Relaxed structures from a DFT study of Ga on As's site near the interface of Al2O3 on cation-terminated In0.5Ga0.5As(001)

They can include metastable forms and reference structures, such as a clean host or a free molecule. Learned potentials proposed many of the starting structures, and made any amorphous part.

A periodic cell (Al116As95Ga57H4In56O196, charge -2), relaxed in HSE06:
524
Lattice="11.849 11.7451 0 -11.849 11.7451 0 0.4268 0.5867 31.418" pbc="T T T"
In -5.334 5.625 0.035
In -5.342 17.391 0.019
Ga -2.757 3.136 0.097
O -3.997 10.579 0.128
O 7.855 10.572 0.129
In 0.502 11.837 0.092
In -11.363 11.861 0.068
Ga -2.776 14.872 0.064
Ga 2.669 3.321 0.241
Ga 2.676 15.041 0.236
In -0.415 6.597 0.277
In -0.44 18.359 0.269
In -5.717 11.8 0.462
In 6.138 11.796 0.466
Ga -8.939 9.172 0.839
Ga -2.891 9.261 0.829
Ga 8.963 9.265 0.841
Ga 2.931 9.158 0.852
As 4.4 4.745 1.519
As 4.401 16.473 1.513
As -4.198 13.545 1.65
As -1.592 16.447 1.637
As -1.582 4.708 1.664
As 7.657 13.541 1.659
As -4.311 7.446 1.754
As 1.56 7.459 1.825
As -10.154 13.412 1.823
As 1.704 13.401 1.83
As -4.311 19.195 1.753
As 1.548 19.21 1.81
As -1.301 10.757 1.868
As 10.553 10.766 1.868
As -7.419 10.62 2.009
As 4.44 10.617 2.017
In 0.058 3.209 3.122
In -5.911 15.006 3.073
In 0.051 14.953 3.096
In 5.94 15.002 3.077
Ga 3.116 6.076 3.202
Ga -2.819 12.097 3.217
Ga 9.035 12.095 3.228
Ga -2.947 17.805 3.246
Ga 3.115 17.821 3.176
Ga -2.947 6.066 3.258
In 6.014 8.949 3.286
In -5.841 8.953 3.275
In 0.089 9.104 3.305
In 0.09 20.854 3.303
Ga -8.833 12.087 3.401
Ga 3.02 12.078 3.408
As 1.701 4.617 4.632
As -4.201 10.521 4.611
As 7.652 10.52 4.62
As 1.702 16.359 4.598
As -1.522 1.827 4.711
As -4.313 4.61 4.691
As -1.529 7.565 4.676
As 4.357 7.582 4.735
As -7.37 13.54 4.712
As 4.483 13.535 4.712
As -1.52 13.571 4.695
As -4.312 16.357 4.686
As -1.532 19.31 4.664
As 4.351 19.324 4.717
As -10.156 10.529 4.786
As 1.694 10.524 4.788
In 0.114 6.111 6.119
Ga -2.877 9.063 6.136
Ga 8.976 9.059 6.138
In -5.795 11.976 6.117
In 6.054 11.976 6.123
Ga 3.047 14.953 6.146
In 0.123 17.851 6.083
In 0.056 0.297 6.162
Ga -2.91 3.211 6.197
Ga 3.054 3.205 6.173
In -5.859 6.122 6.161
In 5.997 6.117 6.169
Ga -8.807 9.059 6.226
Ga 3.041 9.064 6.24
In 0.053 12.042 6.151
Ga -2.905 14.952 6.182
As 1.683 1.733 7.626
As -1.502 4.673 7.613
As 4.408 4.663 7.643
As -4.255 7.608 7.604
As 1.666 7.575 7.645
As 7.603 7.605 7.609
As -7.402 10.537 7.614
As -1.521 10.535 7.601
As 4.446 10.548 7.626
As 10.325 10.533 7.607
As -4.24 13.448 7.627
As 7.602 13.445 7.638
As 1.682 13.487 7.606
As -1.479 16.414 7.583
As 4.394 16.405 7.622
As 1.661 19.309 7.624
Ga -2.836 17.88 9.047
In 0.077 3.194 9.108
Ga -2.869 6.147 9.076
Ga 3.045 6.118 9.117
In -5.841 9.061 9.107
In 0.052 9.057 9.089
In 6.006 9.058 9.108
Ga -8.788 11.994 9.079
Ga -2.871 11.985 9.1
Ga 3.048 12.015 9.075
Ga 8.975 11.985 9.114
In -5.837 14.925 9.095
In 0.079 14.935 9.094
In 5.99 14.93 9.084
Ga 3.035 17.855 9.097
In 0.057 20.791 9.072
As -4.254 4.675 10.513
As -10.184 10.511 10.504
As 1.66 10.549 10.507
As -7.431 13.456 10.545
As -4.178 16.402 10.493
As 4.417 19.3 10.546
As 1.664 4.674 10.566
As -1.505 7.571 10.572
As 4.431 7.567 10.565
As -4.236 10.52 10.56
As 7.608 10.511 10.573
As -1.488 13.442 10.564
As 10.343 13.45 10.57
As 4.407 13.469 10.559
As 1.662 16.411 10.568
As -1.504 19.316 10.566
Ga 3.041 3.187 12
Ga -2.888 9.031 12.028
Ga 2.986 9.039 11.953
Ga 8.96 9.016 12.04
In -5.796 12.032 12.025
In 6.034 12.022 12.03
In 11.968 11.978 12.035
Ga -2.853 14.939 12.008
Ga 3.028 14.936 12.022
Ga 8.967 14.976 11.994
In -5.738 17.855 11.998
In 6.039 17.871 12.05
Ga 3.014 20.769 11.956
In 0.094 6.122 12.102
In 0.095 11.97 12.066
In 0.092 17.87 12.082
As -7.458 10.494 13.343
As 4.504 4.633 13.375
As 4.383 10.491 13.356
As 1.619 1.797 13.463
As -1.544 4.639 13.509
As -4.228 7.579 13.538
As 1.673 7.658 13.511
As -1.514 10.466 13.486
As 10.331 10.479 13.464
As -4.214 13.531 13.494
As 1.663 13.505 13.509
As 7.619 13.531 13.471
As -1.478 16.357 13.535
As 4.426 16.378 13.48
As 1.673 19.37 13.537
As -4.206 19.306 13.569
Ga -8.783 12.015 14.734
Ga 3.078 6.067 14.823
Ga 3.053 11.938 14.827
In -5.855 9.144 14.876
In 5.947 9.099 14.897
Ga -2.845 12.003 14.894
Ga 8.971 11.993 14.876
Ga 3.068 17.849 14.934
In -5.909 14.906 14.998
In 5.976 14.913 15.008
In -0.026 20.747 15.036
In -0.002 3.243 15.12
Ga -2.803 6.136 15.061
In -0.084 8.926 15.079
In 0.081 14.921 15.099
Ga -2.837 17.771 15.055
Ga 1.998 4.402 16.12
As -10.258 10.712 16.215
As 4.446 7.541 16.342
As 1.596 10.586 16.272
As -4.366 10.723 16.315
As 7.437 10.726 16.277
As -7.276 13.105 16.336
As 4.535 13.177 16.347
As 4.511 19.306 16.367
As -1.456 13.294 16.511
As 10.326 13.296 16.461
As -4.227 16.271 16.52
As 7.659 16.274 16.494
As 1.78 16.41 16.476
As -1.436 19.16 16.633
As -1.43 7.378 16.717
Ga 8.79 9.093 17.441
Ga 2.902 20.801 17.388
Ga -3.071 9.041 17.471
Ga 2.911 9 17.583
Ga -8.712 14.608 17.588
Ga 3.095 14.611 17.639
In 6.399 6.49 17.733
In -5.419 6.41 17.776
In 0.423 0.566 17.993
In 0.464 12.159 18.035
Ga -2.973 14.554 17.985
Ga 8.878 14.552 17.986
In 1.463 5.774 18.128
O 1.552 19.732 18.158
O 1.508 7.904 18.262
In -5.72 12.089 18.265
In 6.146 12.105 18.296
In 0.516 17.923 18.262
O -4.475 8.121 18.392
O 7.439 8.152 18.389
O 1.641 13.828 18.597
O 1.671 2.102 18.656
O -3.989 13.23 18.929
O 7.863 13.243 18.948
H -2.198 3.681 19.012
O 3.325 9.959 19.016
O -7.469 15.054 18.971
O 4.343 15.089 18.956
H -2.207 15.441 19.013
O -9.001 10.009 19.081
O -3.141 10.13 19.138
O 8.875 10.142 19.054
O 3.35 5.997 19.54
O 3.39 17.78 19.527
O -7.454 12.436 19.613
O 4.453 12.476 19.647
Al 1.408 20.722 19.587
Al -4.642 9.266 19.736
O -6.123 10.22 19.669
O 0.747 16.358 19.743
O -5.795 17.619 19.747
Al 4.616 4.825 19.782
Al 0.891 8.359 19.788
Al 7.375 9.299 19.754
O 5.996 10.384 19.774
Al 4.592 16.593 19.793
O 6.083 17.579 19.794
O 0.821 4.661 19.887
O -0.599 9.233 19.888
O 11.678 11.788 19.923
O -0.267 21.1 19.869
O -0.185 11.67 19.951
Al 1.215 2.968 20.116
Al -1.729 10.65 20.13
Al 10.259 10.637 20.103
Al -7.786 10.787 20.136
Al 1.192 14.695 20.063
Al 4.24 10.797 20.172
O -0.02 18.706 20.46
Al -7.419 13.989 20.566
Al 4.433 14.019 20.585
Al -3.797 13.23 20.744
O -0.335 2.522 20.85
O 0.042 7.099 20.768
Al 8.058 13.246 20.758
O -0.329 14.215 20.824
O 2.289 8.364 20.905
O -5.529 13.959 20.911
O 6.333 14.002 20.932
Al 3.163 6.875 21.017
Al 3.125 18.562 21.011
O 2.309 20.075 20.965
O 2.671 2.936 21.13
O 9.614 12.241 21.115
O -2.235 12.267 21.096
O 2.629 14.685 21.094
O -4.66 8.221 21.218
O 7.281 8.191 21.179
Al 0.5 17.255 21.219
Al 0.525 5.554 21.333
Al 6.261 6.72 21.319
Al -0.786 20.088 21.331
Al -5.636 6.709 21.355
O -7.031 15.8 21.381
O 4.776 15.795 21.386
O -2.221 21.271 21.373
Al -0.955 8.448 21.521
O -3.234 14.85 21.494
O 8.624 14.87 21.519
O -2.344 9.701 21.562
Al -0.371 12.543 21.583
Al 11.463 12.587 21.592
O -8.639 10.644 21.799
O 3.303 10.649 21.818
O -4.458 11.934 21.918
Al -1.503 15.011 21.933
Al -5.089 15.44 21.903
Al 6.783 15.462 21.93
Al -1.501 3.314 21.956
O 2.221 5.717 22.047
O 4.626 6.971 21.962
O 7.404 11.994 21.968
O 2.149 17.407 21.994
O 4.577 18.68 22.003
O -7.488 12.951 22.177
O 4.357 13.008 22.203
O -0.844 16.647 22.203
O -0.879 4.962 22.253
O -4.851 17.195 22.325
Al 3.135 4.102 22.442
Al 2.197 9.312 22.415
O -10.574 12.693 22.385
O 1.289 12.659 22.385
Al 3.109 15.831 22.434
O 6.964 17.213 22.379
O -2.034 7.457 22.541
O 0.359 9.152 22.533
O -1.896 19.14 22.475
Al -3.297 20.298 22.483
O 0.375 20.796 22.537
Al 2.19 21.013 22.474
Al -3.451 8.617 22.567
Al -5.81 12.848 22.6
Al 6.037 12.893 22.624
Al -2.821 11.45 22.779
Al 9.027 11.524 22.808
Al -8.939 12.149 22.799
Al 2.934 12.137 22.809
O -0.943 11.482 23.038
O 10.911 11.456 23.011
O -0.806 2.377 23.289
O -0.793 14.119 23.286
O -5.269 14.453 23.354
O 6.59 14.483 23.387
Al -1.574 6.07 23.51
Al -1.504 17.76 23.462
O 1.629 3.783 23.594
O 2.906 8.128 23.583
O 8.604 9.97 23.645
O 1.652 15.492 23.618
O 2.911 19.854 23.64
O 4.203 4.778 23.699
O 4.185 16.513 23.705
Al 1.057 2.092 23.779
Al 3.816 6.577 23.775
O -3.336 10.002 23.756
Al 1.059 13.81 23.776
Al 3.832 18.315 23.806
O -4.205 19.442 23.828
Al -0.009 21.98 23.81
O -4.284 7.722 23.902
Al 0.027 10.305 23.852
O -2.953 12.896 23.934
O 8.897 12.917 23.983
Al -4.481 17.73 24.004
Al -4.576 6.012 24.075
O 1.848 10.363 24.071
O 1.817 22.082 24.075
O -2.833 16.922 24.232
O -2.891 5.219 24.275
O -9.021 13.066 24.347
O -0.084 6.4 24.433
O -5.632 12.22 24.378
O 6.213 12.242 24.395
O 2.83 13.038 24.361
O -0.058 18.097 24.442
Al -4.448 13.517 24.571
Al 7.39 13.536 24.611
Al 1.2 5.139 24.711
O 5.272 6.829 24.735
Al 1.222 16.845 24.731
O 5.283 18.561 24.769
Al -1.505 13.433 24.897
Al 10.351 13.465 24.924
Al 2.438 8.986 25.058
Al 8.215 8.958 25.079
Al 2.419 20.73 25.096
O 0.279 1.487 25.241
O 2.644 5.971 25.231
Al -3.676 8.962 25.156
O -0.794 9.596 25.241
O 0.273 13.186 25.229
Al -6.766 16.476 25.238
O -5.002 16.576 25.23
O -0.793 21.316 25.237
Al 5.048 16.424 25.257
O 6.81 16.55 25.276
O 2.659 17.685 25.266
O 6.391 9.571 25.385
O -5.492 9.573 25.457
O -2.353 7.601 25.573
O -2.344 19.33 25.553
Al -3.298 4.168 25.735
Al -0.423 7.809 25.706
Al -3.277 15.897 25.714
Al -0.422 19.518 25.695
O -1.59 3.393 25.807
O -1.582 15.11 25.811
Al -6.44 8.172 25.924
Al 5.425 8.182 25.869
Al -5.741 11.268 25.867
Al 6.119 11.252 25.861
Al 3.723 13.224 25.881
Al -8.125 13.264 25.869
O -3.982 14.276 26.031
O -7.203 14.835 25.963
O 4.636 14.797 25.978
O 7.868 14.284 26.076
O 1.279 8.341 26.189
O 3.757 8.779 26.189
O 1.265 20.059 26.213
O 3.739 20.522 26.223
O 1.052 4.344 26.297
O -2.077 12.266 26.295
O 9.794 12.272 26.306
O 1.061 16.055 26.321
O -7.236 11.875 26.545
O 4.617 11.833 26.55
O -3.23 9.72 26.732
O 8.626 9.725 26.674
Al -1.542 10.53 26.703
Al 10.323 10.525 26.689
Al 0.774 1.074 26.84
Al 0.773 12.807 26.835
O 4.544 5.41 26.899
O 4.547 17.117 26.928
Al 2.639 5.141 26.993
Al 2.64 16.86 27.029
O -0.69 18.32 27.05
Al -2.452 18.415 27.048
Al -0.395 3.69 27.094
O -0.683 6.601 27.054
Al -2.446 6.678 27.068
O -5.251 7.481 27.099
O 6.585 7.51 27.078
O 0.269 11.196 27.071
O 2.424 13.241 27.125
O -9.424 13.271 27.115
Al -0.4 15.415 27.104
O 0.287 22.944 27.058
O -4.873 12.079 27.23
O 6.986 12.072 27.219
O -3.122 16.818 27.249
O -3.111 5.075 27.273
Al -3.366 13.068 27.379
Al 8.493 13.051 27.385
Al 2.634 8.126 27.569
Al 2.619 19.853 27.595
Al 4.871 15.422 27.742
Al -6.989 15.46 27.723
O -0.262 2.094 27.876
O -0.265 13.817 27.882
O 1.95 6.487 27.962
Al 7.656 8.868 28.011
O 1.941 18.211 27.991
Al 5.606 6.378 28.121
Al -4.187 8.849 28.063
Al 5.62 18.085 28.136
O 3.112 3.852 28.193
O -0.99 9.458 28.207
O 3.12 15.564 28.22
O -0.999 21.227 28.208
Al 0.297 6.231 28.44
O 4.188 7.605 28.398
O 6.089 9.742 28.44
Al 5.442 12.129 28.355
Al -6.409 12.183 28.355
Al 0.279 17.96 28.445
O 4.189 19.324 28.399
O -2.959 7.478 28.489
O -5.74 9.699 28.49
O -6.923 13.899 28.478
O 4.932 13.855 28.477
O 8.808 14.442 28.539
O -3.141 14.454 28.521
O -5.593 16.415 28.472
O 6.282 16.369 28.483
O -2.966 19.237 28.452
Al 0.405 10.409 28.606
Al 0.395 22.182 28.611
O -0.066 4.522 28.684
O 2 9.543 28.672
Al -8.751 13.742 28.749
Al -3.861 16.009 28.714
Al 8.023 15.986 28.731
O -0.077 16.248 28.694
O 1.99 21.296 28.677
Al 3.103 13.709 28.76
O -2.584 12.103 28.855
O 9.255 12.092 28.854
O -8.107 11.938 29.135
O 3.739 11.915 29.146
Al 10.604 13.165 29.232
Al -1.19 13.099 29.251
Al -6.637 8.563 29.438
Al 5.222 8.596 29.418
Al -1.839 20.241 29.443
Al -1.82 8.489 29.462
O -3.353 9.537 29.519
O 8.465 9.532 29.49
O 6.193 7.141 29.749
O -0.364 7.206 29.681
Al -8.79 10.503 29.744
O -0.041 11.742 29.735
O -0.391 18.948 29.671
O -0.063 23.534 29.716
O -5.671 7.101 29.768
Al 3.054 10.486 29.758
Al -3.769 11.185 29.779
Al 8.08 11.179 29.783
O -5.32 12.063 29.835
O 6.53 12.053 29.841
O 1.739 2.154 29.91
O 1.731 13.866 29.915
Al 0.654 3.553 30.019
Al 0.653 15.273 30.021
O -3.544 16.518 30.436
O -3.53 4.756 30.452
O -0.945 2.697 30.562
O -7.661 9.392 30.574
O 4.207 9.395 30.579
O -0.953 14.414 30.55
H -7.713 15.01 30.681
H 4.141 14.969 30.686
O 1.499 4.66 31.073
O 1.504 16.373 31.074
O -1.39 8.785 31.191
O -9.687 10.799 31.225
O 2.166 10.771 31.243
O -1.406 20.545 31.173
